compound	system	method	remark	Ca solution energy with rock-salt CaO as the Ca source and monoclinic HfO2 as the sink [eV per Ca]
a free-standing (001) film of 6 cation layers cut from monoclinic (P21/c) Hf0.5Zr0.5O2	Hf and Zr in alternate planes, 2×1 cell, bare, doped with 1 Ca for Hf and 1 O vacancy per 53 Å² cell, dopants in the outermost cation layer at the face with the lower vacuum level before doping	one-shot HSE06 on r2SCAN+rVV10 orbitals and geometries	not checked against measurements	-0.818